{"formula": "ScTiNi", "sg": "No. 189", "xc": "PBEsol+DMFT", "largest long-lived d-shell local moment in the paramagnetic state [μ_B]": 0.190, "max. instantaneous d moment [μ_B]": 1.683, "mass enhancement factor": 1.166}
{"formula": "Sr2CuO3", "sg": "Immm", "xc": "PBEsol+DMFT", "largest long-lived d-shell local moment in the paramagnetic state [μ_B]": 0.136, "max. instantaneous d moment [μ_B]": 0.760}
{"formula": "LaNi2BiSb", "sg": "P4/nmm", "case": "(100) surface, 6.8 Å film", "xc": "PBEsol+DMFT", "largest long-lived d-shell local moment in the paramagnetic state [μ_B]": 0.153, "max. instantaneous d moment [μ_B]": 0.992, "mass enhancement factor": 1.375}
{"formula": "B2 NiMn", "sg": "Pm-3m", "case": "In substituting for Ni, 1 in 16", "xc": "PBEsol+DMFT", "largest long-lived d-shell local moment in the paramagnetic state [μ_B]": 3.668, "max. instantaneous d moment [μ_B]": 3.796}